Simulation summary

## Al₂₇BiP₂₆ [F4̄3m], carriers: holes
HSE06 without spin-orbit coupling, averaged at 300 K, over all directions results
average effective mass of holes in HSE06 neglecting spin–orbit interaction: 0.76 mₑ